compound & symmetry & case & theory & remark & result \\
\hline
zinc-blende Si$_{0.5}$Ge$_{0.5}$ & - & Ar interstitial, ordered alloy, lowest-energy configuration along the migration path & r²SCAN & not checked against measurements & isotropic principal value of the elastic dipole (positive if it expands the crystal) (charge 0) 14.3 eV \\
gold (Au) & #225 & Sb on a lattice site & r²SCAN & the same calculation in PBEsol missed its lab check & isotropic principal value of the elastic dipole (positive if it expands the crystal) 6.8 eV \\
calcium difluoride (CaF$_2$) & #225 & Li interstitial, lowest-energy structure on the migration pathway & GGA-PBEsol & not checked against measurements & isotropic principal value of the elastic dipole (positive if it expands the crystal) (charge +1, Fermi level at the valence band top) 2.4 eV \\
c-elemental silicon & - & Li interstitial, minimum-energy configuration at every charge state & HSE & - & isotropic principal value of the elastic dipole (positive if it expands the crystal) (charge +1, Fermi level at the valence band top) 3.8 eV \\
NiSi2 & Fm-3m & S on Ni's site & r²SCAN & not checked against measurements & isotropic principal value of the elastic dipole (positive if it expands the crystal) 12.8 eV \\
Ni & Fm-3m & Re on Ni's site & GGA-PBEsol & the same calculation in RPBE missed its lab check & isotropic principal value of the elastic dipole (positive if it expands the crystal) 5.5 eV \\
B2 ruthenium monoaluminide & #221 & Ti substitutional on Ru & RPBE & not checked against measurements & isotropic principal value of the elastic dipole (positive if it expands the crystal) 6.3 eV \\
bcc molybdenum & - & Ag on a lattice site & GGA-PBEsol & this method missed its lab check & isotropic principal value of the elastic dipole (positive if it expands the crystal) 1.9 eV \\
alpha-Ti & P63/mmc & Si on Ti's site & r²SCAN & the same calculation in PBEsol missed its lab check & isotropic principal value of the elastic dipole (positive if it expands the crystal) -5.3 eV \\
fluorite-type CoSi2 & Fm-3m & P on Si's site & r²SCAN & not checked against measurements & isotropic principal value of the elastic dipole (positive if it expands the crystal) -1.3 eV \\
alpha-wolfram & - & Li on a lattice site & r²SCAN & the same calculation in PBEsol missed its lab check & isotropic principal value of the elastic dipole (positive if it expands the crystal) -5.9 eV \\
C & Fd-3m & Ga on C's site, in its lowest form at each charge & HSE & - & isotropic principal value of the elastic dipole (positive if it expands the crystal) (charge -1, Fermi level at the valence band top) 31.7 eV \\
B2 NiAl & Pm-3m & Nb on Ni's site & GGA-PBEsol & not checked against measurements & isotropic principal value of the elastic dipole (positive if it expands the crystal) 12.6 eV \\
3C-carborundum & #216 & Ir substitutional on Si, minimum-energy configuration at every charge state & HSE & not checked against measurements & isotropic principal value of the elastic dipole (positive if it expands the crystal) (charge +1, Fermi level at the valence band top) 7.6 eV \\
3C-gallium(III) phosphide & - & Si interstitial, lowest-energy structure on the migration pathway & GGA-PBEsol & a rival form or path lies close; not checked against measurements & isotropic principal value of the elastic dipole (positive if it expands the crystal) (charge +2, Fermi level at the valence band top) 11.5 eV \\
fcc elemental silver & - & lattice vacancy, lowest-energy structure on the migration pathway & r²SCAN & the same calculation in PBEsol missed its lab check & isotropic principal value of the elastic dipole (positive if it expands the crystal) -3.7 eV \\
fcc copper & - & H interstitial, lowest-energy structure on the migration pathway & RPBE & the same calculation in PBEsol missed its lab check & isotropic principal value of the elastic dipole (positive if it expands the crystal) 2.1 eV \\
diamond-cubic germanium & - & Al interstitial, lowest-energy structure on the migration pathway & r²SCAN & this method missed its lab check & isotropic principal value of the elastic dipole (positive if it expands the crystal) (charge +1, Fermi level at the valence band top) 10.0 eV \\
fcc aluminium & - & P on a lattice site & GGA-PBEsol & this method missed its lab check & isotropic principal value of the elastic dipole (positive if it expands the crystal) -1.3 eV \\
rock-salt magnesia & - & Mn substitutional on Mg, minimum-energy configuration at every charge state & r²SCAN & the supercell may bias an open shell's anisotropy; not checked against measurements & isotropic principal value of the elastic dipole (positive if it expands the crystal) (charge +2, Fermi level at the valence band top) 0.7 eV \\
ZB gallium(III) arsenide & - & Li interstitial, minimum-energy configuration at every charge state & r²SCAN & - & isotropic principal value of the elastic dipole (positive if it expands the crystal) (charge +1, Fermi level at the valence band top) 4.3 eV \\
fcc Ir & Fm-3m & Ge on Ir's site & r²SCAN & the same calculation in PBEsol missed its lab check & isotropic principal value of the elastic dipole (positive if it expands the crystal) 0.6 eV \\
B1 tantalum monocarbide & - & O substitutional on C & r²SCAN & not checked against measurements & isotropic principal value of the elastic dipole (positive if it expands the crystal) 3.2 eV \\
cubic boron nitride & - & Ni substitutional on B, minimum-energy configuration at every charge state & DD-r2SCAN & not checked against measurements & isotropic principal value of the elastic dipole (positive if it expands the crystal) (charge 0) 21.9 eV \\